DFT results

Calculations on subsurface B_i at the Si-terminated C49-TiSi2(021) surface (axes a < c < b, 1.2 B atoms/nm², most stable site up to 2.37 Å deep) with BEEF-vdW on rescaled rev-vdW-DF2 geometries (remark: the same calculation in rev-vdW-DF2 missed its lab check on pure metals; the real surface would probably be partly covered by its own adatoms; metastable, as a structure with a displaced host atom lies lower) yield a boron absorption energy (gas reference: BH3 minus 3/2 H2, negative for exothermic uptake) of 0.64 eV and a ΔE vs. B(ads) of 1.25 eV.